amorphous Al2O3 with 7.2 OH per nm², reaction O-H* + SiCl4 → O-SiCl3* + HCl, 1.11 nm² cell
functional: r²SCAN+rVV10
remark: this method missed its lab check on barriers; a higher saddle may lie on the way; includes a surface proton's move; one patch of a glass that a learned potential made; other bonds change too; the slab has a lower form
Ea from the adsorbed state: 0.20 eV

bare ruthenium(0001), reaction Ru(dmbd)(CO)3 → Ru(dmbd)(CO)2* + CO* (Ru(dmbd)(CO)3 = tricarbonyl(2,3-dimethylbutadiene)ruthenium) at a full inhibitor layer of ethanol (bound by EtOH → C2H5O* + ½ H2; 5.7 per nm²), less one molecule per cell,, 1.57 nm² cell
functional: r²SCAN+rVV10
remark: not checked against measurements; the inhibitors move aside, over an unknown barrier; the top may be a constrained point on the way into the layer
apparent barrier (transition state vs. separated reactants): 0.73 eV